crystal  symmetry  case  theory  remark  result
gas-phase dissociative electron attachment e⁻ + C5F12 → n-C4F9 + CF3⁻  -  parent molecule: perfluoropentane  ωB97M-V//ωB97X-D3(BJ)  not checked against measurements  thermochemical reaction threshold ΔE(0 K) 2.10 eV
tetragonal dizirconium silicide (Zr2Si)  I4/mcm  off-center O on the Si site  r2SCAN + defect scattering theory  not checked against measurements  Δρ_0,avg/c in the dilute limit 33.7 μΩ cm per at.%; residual resistivity increase per at.% of defects along [100], dilute limit 39.2 μΩ cm per at.%; c-axis residual resistivity per atomic percent in the dilute limit 22.5 μΩ cm per at.%
aqueous cleavage of the Si-H bond of SiH-H on an edge of a ten-atom cage cut from silicon and capped with H, as on a (100) face (a cluster model of silicon) by water  -  microsolvated by 3 additional waters, in pure water, direct adduct-free channel  ωB97M-V/SMD//B3LYP-D4  this method missed its lab check  gas-phase electronic energy component of the Gibbs free energy of activation at 25 °C 116.1 kJ mol⁻¹; solvation contribution to the Gibbs free energy of activation (implicit solvent, 25 °C) -22.0 kJ mol⁻¹; ZPE correction to the activation free energy at 25 °C -7.2 kJ mol⁻¹; thermal enthalpy correction to ΔG‡ (excluding ZPE) at 25 °C -1.9 kJ mol⁻¹; entropic contribution (−TΔS‡) to the Gibbs free energy of activation at 25 °C 49.1 kJ mol⁻¹
Y,Ge-codoped polar orthorhombic (Pca2_1) Hf0.5Zr0.5O2 with Y on 12.5% and Ge on 6.25% of the cation sites and compensating vacancies on 3.12% of the O sites  -  no applied stress, one SQS realization with cell contents Hf13Zr13Y4Ge2O62  r2SCAN+rVV10  -  tr(ε^S)/3 (static, relative) 24.5; long-axis (a) static dielectric constant, strain-clamped 20.0; static dielectric constant along b at fixed strain 24.2; polar-axis (c) static dielectric constant, strain-clamped 29.3
gaseous Mg(SiH3)Cl  -  name: chloro(silyl)magnesium  ωB97M-V without VV10//ωB97X-D3(BJ)  -  μ_tot 1.45 D
FeB-type titanium monoboride  -  -  rev-vdW-DF2  -  minimum B-B distance 1.809 Å; nearest B–Ti separation 2.346 Å; minimum Ti-Ti distance 2.864 Å
monoclinic HfO2  P21/c  interstitial Fe, charge +1, spin 3/2, about Ci symmetry, nucleus: O with 4 Hf at 2.16 to 2.26 Å, 3.11 Å from the atom with the most spin, mean of 2 alike  r2SCAN on HSE06 geometries  the sign means little, as η is near 1  ¹⁷O C_Q 0.53 MHz
TiI4 adsorbed on Si(100)-(2×1), with one Cl on each dimer atom  -  coverage 0.85 per nm², intact  r2SCAN+rVV10  at best metastable, as a reacted form is lower in r2SCAN+rVV10  surface distortion energy 0.00 eV; E(adsorbate in adsorbed geometry) − E(relaxed free adsorbate) 0.00 eV; adsorbate-surface interaction energy relative to the deformed fragments -0.42 eV; nonlocal dispersion contribution to the adsorption energy -0.33 eV; adsorption ΔZPE 0.01 eV; highest harmonic ν̃ of the adsorbate 332 cm-1
gas-phase reaction BiCl2(NMe2) → BiCl2 + NMe2  -  -  a collision-limit estimate on ωB97M(2)//PBE0-D3(BJ)  not checked against measurements  log10 of the upper limit to the high-pressure-limit rate constant (s⁻¹) at 200 °C -2.5; log10 of the upper limit to the high-pressure-limit rate constant (s⁻¹) at 300 °C 1.3; log10 of the upper limit to the high-pressure-limit rate constant (s⁻¹) at 400 °C 3.9
4H-SiC  P63mc  B on C's site next to interstitial F, 4H polytype, charge +1, spin 1/2, on the quasi-cubic site of C, about Cs symmetry, nucleus: Si with 1 F at 1.68 Å and 3 C at 1.82 to 1.84 Å, 2.96 Å from the atom with the most spin  HSE  the isotropic part lacks core polarization  smallest-magnitude principal value of the ²⁹Si hyperfine tensor -4.26 MHz; intermediate-magnitude principal value of the ²⁹Si hyperfine tensor -4.45 MHz; ²⁹Si principal hyperfine coupling constant of largest magnitude -8.69 MHz
monoclinic ZrO2  P21/c  S on O's site, on the O site with 3 Zr neighbours at a mean 2.09 Å, net spin 1 μB at charge +1 and 0 μB at charge 0  HISS  it has rearranged away from the named sites; one charge is never the lowest (negative U); the host also self-traps holes; such values missed their lab check  emission FWHM at 0 K for hole capture in charge state 0 0.46 eV
gaseous (di-sec-butylamino)silane (SiH3(NsBu2))  -  C atom (bonded to 3 H and C; C-C 1.52 Å; one of 2 alike), gas phase, single molecule  r2SCAN+rVV10  -  C–H bond length 1.09 Å
aluminum nitride (AlN)  -  nickel interstitial  r2SCAN with HSE06 band edges  a lower state may be missing; less sure for a partly filled d or f shell; a charge may not be stable; the host's gap may be too narrow  (0/2-) CTL above the VBM 5.53 eV; (0/2-) CTL below the CBM 0.07 eV
NbCl3(NCO)⁺ + Cl + 2e⁻ channel in electron ionization of gaseous NbCl4(NCO)  -  -  ωB97M-V//ωB97X-D3(BJ)  not checked against measurements  thermochemical reaction threshold ΔE(0 K) 10.51 eV
La,Gd-codoped polar orthorhombic (Pca2_1) HfO2 with La on 6.25% and Gd on 6.25% of the cation sites and compensating vacancies on 3.12% of the O sites  -  no applied stress, one SQS realization with cell contents Hf28La2Gd2O62  HSE  not checked against measurements; the polar phase is strongly distorted  a-axis lattice parameter 5.257 Å; cell parameter b 5.108 Å; unit-cell dimension along the c axis 5.150 Å
AlCl3 adsorbed on hydroxylated α-Al2O3(0001), with 5.1 terminal OH and 5.1 bridging OH per nm²  -  coverage 0.73 per nm², intact  RPBE-D3//r2SCAN+rVV10  not checked against measurements; a bond of the surface opens  ΔE_ads relative to ½ Al2Cl6(g) -1.45 eV